First-principles data

crystal	symmetry	theory	result
Au2BrI	P-421m	PET-MAD-S 1.6+D3(BJ) (machine-learned potential)	lowest zone-center optical phonon frequency (negative if imaginary) 21.56 cm^-1
tetragonal CdNa$_{2}$SiSe$_{4}$	I-4	r2SCAN+D3(BJ)	lowest zone-center optical phonon frequency (negative if imaginary) 43.00 cm^-1; direction-averaged optical dielectric constant 4.663; static refractive index n(0) averaged over directions 2.159; optical birefringence (extraordinary minus ordinary) -0.007